C (Fd$\bar{3}$m), C$_\text{i}$–Mg$_\text{C}$ center, charge -1, spin 1/2, about Cs symmetry, nucleus: Mg with 11 C at 1.88 to 2.58 Å, part of the defect, 3.57 Å from the atom with the most spin by r2SCAN on HSE06 geometries -> ²⁵Mg nuclear quadrupole coupling constant 17.5 MHz, spin density integrated over the atom's Voronoi cell 0.001 electrons
o-HfO$_2$ (Pca2$_1$), Ta$_\text{Hf}$–Mg$_\text{Hf}$ center, charge -2, spin 1/2, about C1 symmetry, nucleus: Mg with 6 O at 2.12 to 2.30 Å, part of the defect, 3.65 Å from the atom with the most spin by r2SCAN on HSE06 geometries (remark: the electron may be partly the host's own) -> ²⁵Mg nuclear quadrupole coupling constant -5.34 MHz, spin density integrated over the atom's Voronoi cell 0.000 electrons
MgO (Fm-3m), F on O's site next to a vacancy of Mg, charge 0, spin 1/2, about C4v symmetry, nucleus: Mg with 6 O at 2.01 to 2.23 Å, 2.23 Å from the atom with the most spin by r2SCAN on HSE06 geometries (remark: HSE06, which gave the structure, may spread the hole too far) -> ²⁵Mg nuclear quadrupole coupling constant 4.16 MHz, spin density integrated over the atom's Voronoi cell 0.005 electrons
m-ZrO$_2$, Mg$_\text{Zr}$–Ge$_\text{Zr}$ center, charge -1, spin 1/2, about C1 symmetry, nucleus: Mg with 6 O at 2.07 to 2.32 Å, part of the defect, 2.91 Å from the atom with the most spin by DD-PBE0 on HSE06 geometries (remark: this charge is never the stable one) -> ²⁵Mg nuclear quadrupole coupling constant 8.37 MHz, spin density integrated over the atom's Voronoi cell 0.002 electrons
wurtzite AlN (P6$_3$mc), Mg$_\text{Al}$–B$_\text{Al}$ center, charge 0, spin 1/2, about Cs symmetry, nucleus: Mg with 4 N at 2.02 to 2.12 Å, part of the defect, 3.08 Å from the atom with the most spin by r2SCAN on HSE06 geometries -> ²⁵Mg nuclear quadrupole coupling constant -5.64 MHz, spin density integrated over the atom's Voronoi cell 0.000 electrons
wurtzite GaN (P63mc), Li on Ga's site next to Mg on Ga's site, charge -1, spin 1, about Cs symmetry, nucleus: Mg with 4 N at 2.02 to 2.05 Å, part of the defect, 2.04 Å from the atom with the most spin by PBEsol on HSE06 geometries -> ²⁵Mg nuclear quadrupole coupling constant 5.18 MHz, spin density integrated over the atom's Voronoi cell 0.005 electrons
θ-Al$_2$O$_3$, Mg$_\text{Al}$–Mg$_\text{Al}$ center, charge 0, spin 1, on the Al site with 6 O at a mean 1.93 Å and the Al site with 6 O at a mean 1.93 Å, about Ci symmetry, nucleus: Mg with 6 O at 1.96 to 2.13 Å, part of the defect, 2.13 Å from the atom with the most spin, mean of 2 alike by r2SCAN on HSE06 geometries (remark: the sign means little, as η is near 1) -> ²⁵Mg nuclear quadrupole coupling constant 7.67 MHz
diamond cubic Si (Fd$\bar{3}$m), point defect Mg$_\text{i}$, charge +1, spin 1/2, about Td symmetry, nucleus: Mg with 10 Si at 2.50 to 2.78 Å, part of the defect and with the most spin by PBEsol on HSE06 geometries (remark: probably depends on the cell's size; sensitive to the k-mesh) -> ²⁵Mg nuclear quadrupole coupling constant 0.00 MHz, spin density integrated over the atom's Voronoi cell 0.081 electrons
h-BN (P63/mmc), Mg on B's site next to Mg on B's site, at the measured lattice, charge -1, spin 1/2, about C1 symmetry, nucleus: Mg with 4 N at 1.89 to 2.37 Å, part of the defect, 2.0 Å from the atom with the most spin by DD-PBE0 on HSE06 geometries (remark: this charge is never the stable one) -> ²⁵Mg nuclear quadrupole coupling constant -15.3 MHz, spin density integrated over the atom's Voronoi cell -0.002 electrons
β-Si$_3$N$_4$, Mg$_\text{Si}$–C$_\text{N}$ center, charge 0, spin 1/2, on the N site with 3 Si at a mean 1.73 Å, about C1 symmetry, nucleus: Mg with 3 N at 1.90 to 1.92 Å and 1 C at 2.27 Å, part of the defect, 2.27 Å from the atom with the most spin by PBEsol on HSE06 geometries -> ²⁵Mg nuclear quadrupole coupling constant 21.8 MHz, spin density integrated over the atom's Voronoi cell 0.049 electrons
InGaZnO$_4$ (P2/m), W$_\text{In}$–Mg$_\text{Zn}$ center, Ga and Zn ordered in rows, charge +2, spin 1/2, on the In site with 6 O at a mean 2.19 Å, about C1 symmetry, nucleus: Mg with 5 O at 1.95 to 2.18 Å, part of the defect, 3.6 Å from the atom with the most spin by PBEsol on HSE06 geometries (remark: sensitive to the k-mesh) -> ²⁵Mg nuclear quadrupole coupling constant 5.29 MHz, spin density integrated over the atom's Voronoi cell 0.000 electrons